{"compound": "A15 SnNb3", "space_group": "Pm-3n, #223", "system": "Ge substitutional on Nb, sublattice concentration 1/24", "method": "LDA", "remark": "doubtful: it includes the strain energy of another functional's geometry", "substitution energy [eV]": -0.03}
{"compound": "InAuPd2", "space_group": "P4/mmm, #123", "system": "Zn substitutional on Au, sublattice concentration 1/8", "method": "HSE06", "substitution energy [eV]": -0.42}